DFT results

r2SCAN meta-GGA gives Li$_{2}$BaAs$_{2}$ (I4/mmm) a distance to the next valence band of 0.00 eV.
r2SCAN shifted to the HSE06 gap gives Cs3NiH5 (P4/mbm) a refractive index at long wavelengths of 1.76, an electronic permittivity of 3.11, a refractive index at 589 nm of 1.83, a birefringence at long wavelengths of 0.009, a birefringence at 589 nm of 0.004 and a Abbe number of 15.
r2SCAN+U predicts that SrBi$_{4}$Fe$_{5}$O$_{15}$ (P1) has a magnetisation of 0.14 T.
r2SCAN+rVV10 gives Ac6MnSi2S14 (P3) a magnetisation of 0.10 T.
r2SCAN meta-GGA predicts that Ca$_{2}$AgZn$_{2}$ (C2/c) has an elastic constant (C11) of 67.0 GPa, an elastic constant (C12) of 23.4 GPa, an elastic constant (C13) of 46.6 GPa, an elastic constant (C22) of 64.9 GPa, an elastic constant (C23) of 35.2 GPa and an elastic constant (C33) of 62.3 GPa.
r2SCAN+rVV10 gives Ba$_{2}$AgAs (R$\bar{3}$m) an energy above hull of 148 meV/atom, a cohesive energy of 3.47 eV/atom and a density of 4.87 g/cm³.
r2SCAN+rVV10 shifted to the HSE06 gap gives Na$_{2}$PmAcTe$_{4}$ (P2/m) a refractive index at 589 nm (perpendicular to the bc plane) of 2.74, a refractive index at 589 nm (along c) of 2.95 and a refractive index at 589 nm (along b) of 2.96.
r2SCAN meta-GGA gives LaPtAuIn (F$\bar{4}$3m) a plasma frequency of 6.37 eV, a rms Fermi velocity of 7.60 ×10⁵ m/s and a resistivity times mean free path of 10.2 ×10⁻¹⁶ Ω m².
r2SCAN+U gives CuPtAsO6 (C2/c) a calculated band gap of 0.00 eV.
r2SCAN meta-GGA predicts that ScPtSi (P-62m) has a mean interband ε2 from 800 to 2500 nm of 17.
r2SCAN+rVV10 gives C$_{8}$H$_{10}$CuN$_{4}$O$_{6}$ (P$\bar{1}$) an electrons per atom (filled shells, N 2p) of 3.7, a band centre from the valence band top (filled shells, N 2p) of -5.96 eV, an electrons per atom (filled shells, H 1s) of 0.5 and a band centre from the valence band top (filled shells, H 1s) of -7.50 eV.
r2SCAN+rVV10 gives La$_{3}$SbN (P4/mbm) a unscreened plasma energy of free electrons of 4.13 eV, a least unscreened plasma energy over polarisations of 3.82 eV, a lowest plasmon of 8.05 eV, a plasmonic quality −ε1/ε2 at 633 nm of 0.45, a sunlight absorbed by an opaque piece of 46 % and a daylight through a 10 nm film of 69 %.